First-principles data

We ran r2SCAN on a neutral tantalum vacancy (VTa) (site 4 of 5) in tetragonal ordered Ta$_{7}$W$_{0.5}$Mo$_{0.5}$ (space group P4/mmm) (32 atoms per supercell) and found that its average nearest-neighbor outward relaxation at the defect site is -0.123 angstrom and its maximum displacement of a host atom from its unrelaxed position is 0.124 angstrom.
When a manganese atom occupying a chromium lattice site (Mn$_{Cr}$) in triclinic CrVMoO$_{7}$ (space group P$\bar{1}$) (1 of 4 replaced) is calculated with r2SCAN, the net magnetic moment of the simulation cell (spin only) is 13 μB and the maximum site-projected spin moment is 3.364 μB.
We ran HSE06 on a germanium atom occupying an aluminum lattice site (GeAl) (site 4 of 4) in trigonal InAl$_{2}$P$_{3}$ (space group P3m1) (1 of 16 replaced) and found that its calculated highest occupied to lowest unoccupied eigenvalue gap is 0.000 eV.
When CaSb15Te12 (space group R3m) is calculated with PBEsol+D3(BJ), the calculated highest occupied to lowest unoccupied eigenvalue gap is 0.000 eV.
We ran WC on monoclinic Sc$_{3}$BiSbTe (space group C2) (remark: doubtful: it includes the strain energy of another functional's geometry) and found that its E$_{mix}$ (ref. Sc$_{3}$Sb$_{2}$Te and Sc$_{3}$Bi$_{2}$Te, both C2/c) is 0.185 meV per atom.
We ran BEEF-vdW on a neutral interstitial lithium atom (Li$_{i}$) in orthorhombic Ga$_{3}$AsSb$_{2}$ (space group Pmm2) (24-site supercell, all Δμ = 0 relative to the elemental phases) (remark: doubtful: it includes the strain energy of another functional's geometry) and found that its E$_{f}$ is 0.03 eV.
We ran HSE06+D3(BJ) on a neutral sulfur vacancy (VS) (site 3 of 4) in hexagonal TaNb$_{2}$WS$_{8}$ (space group P$\bar{6}$m2) (48 atoms per supercell) and found that its N(E) within ~0.4 eV of E$_{F}$ is 0.347 states/eV per atom.
When trigonal SrYZn$_{2}$Ga$_{2}$(11$\bar{2}$0) (space group P$\bar{3}$m1) (t$_{film}$ = 8.9 Å) is calculated with WC, the N(E) within ~0.2 eV of E$_{F}$ is 0.696 states/eV per atom.
When P substituting for S (site 1 of 4) in SnMoS2Se2 (space group P1) (1 in 12) is calculated with HSE06 (remark: doubtful: it includes the strain energy of another functional's geometry), the substitutional energy is 0.28 eV.
When tetragonal ordered Ga$_{0.4}$Al$_{0.6}$Sb(100) (space group I$\bar{4}$m2) (t$_{film}$ = 6.5 Å) is calculated with LDA (remark: doubtful: the gap is so narrow that the bands may be crossed or inverted), the calculated smallest valence-to-conduction band gap at the same k-point is 0.496 eV.
When hexagonal La$_{3}$CoAl$_{3}$Sn$_{2}$(10$\bar{1}$0) (space group P$\bar{6}$2m) (t$_{film}$ = 19.2 Å) is calculated with vdW-DF-C09, the N(E) within ~0.2 eV of E$_{F}$ is 0.610 states/eV per atom.
When Mg substituting for Zr in ZrS (space group P4/nmm) (12.5% Mg) is calculated with PBEsol, the N(E) within ~0.4 eV of E$_{F}$ is 0.543 states/eV per atom.
We ran optB88-vdW on tetragonal La$_{5}$PSe$_{4}$(110) (space group I4/mmm) (t$_{film}$ = 9.0 Å) (remark: doubtful: it includes the strain energy of another functional's geometry) and found that its surface formation energy is 0.70 J m-2.
When monoclinic Sr$_{4}$Ca$_{3}$Au$_{2}$ (space group C2/m) is calculated with PET-MAD-S 1.6 (machine-learned potential), the enthalpy of formation is -0.39 eV/atom.
When Sn8Te5S3 (space group Cm) is calculated with r2SCAN+rVV10, the harmonic average of the effective mass of holes over crystal directions is 0.425 m₀ and the E$_{mix}$ (ref. SnS and SnTe, both Pnma) is 31.67 meV per atom.
When tetragonal MnCo$_{4}$Ni$_{4}$(100) (space group I4/mmm) (t$_{film}$ = 11.1 Å) is calculated with HSE06, the vacuum work function is 3.90 eV.
When neutral antisite zinc on the indium sublattice (ZnIn) in hexagonal Hf$_{4}$ZnInN$_{2}$ (space group P$\bar{6}$m2) (32 atoms per supercell) is calculated with HSE06, the N(E) within ~0.4 eV of E$_{F}$ is 0.265 states/eV per atom.
When a neutral hydrogen vacancy (VH) in cubic CsB$_{3}$H$_{3}$ (space group Fm$\bar{3}$m) (28 atoms per supercell) is calculated with r2SCAN, the net magnetic moment of the simulation cell (spin only) is 0.999 μB.
We ran PBEsol on trigonal TlCdInBr$_{6}$(11$\bar{2}$0) (space group P312) (t$_{film}$ = 3.5 Å) and found that its ionization energy is 6.95 eV.
When orthorhombic PdAu$_{3}$In(001) (space group Cmcm) (t$_{film}$ = 7.9 Å) is calculated with PBEsol, the N(E) within ~0.2 eV of E$_{F}$ is 0.353 states/eV per atom.
When tetragonal IrCu$_{3}$(100) (space group P4/nmm) (t$_{film}$ = 5.4 Å) is calculated with SG4 (remark: doubtful: it includes the strain energy of another functional's geometry), the surface formation energy is 2.30 J m-2.
We ran r2SCAN+rVV10 on monoclinic In$_{3}$Ga$_{2}$PAs$_{4}$ (space group Cm) (remark: doubtful: it includes the strain energy of another functional's geometry) and found that its enthalpy of formation is -0.38 eV/atom.
We ran HSE06 on orthorhombic Sr$_{2}$IrAuIn$_{4}$ (space group Amm2) (remark: doubtful: it includes the strain energy of another functional's geometry) and found that its enthalpy of formation is -0.53 eV/atom.
We ran HSE06 on orthorhombic Ta$_{2}$WGe$_{6}$(001) (space group C222) (t$_{film}$ = 13.4 Å) and found that its N(E) within ~0.2 eV of E$_{F}$ is 0.419 states/eV per atom.